PbSi$_3$C$_3$Sn (P3m1), -3% [11$\bar{2}$0] uniaxial strain; rev-vdW-DF2; mean distance to the nearest neighbour 2.058 Å; shortest distance from C to its first shell of neighbours 1.899 Å; longest distance from C to its first shell of neighbours 2.203 Å
PbSrTi$_2$O$_6$ (P4/mmm), [110], [001] shear strain component = +3%; DFT-PBE; mean distance to the nearest neighbour 2.117 Å; shortest distance from Pb to its first shell of neighbours 2.785 Å; longest distance from Pb to its first shell of neighbours 2.870 Å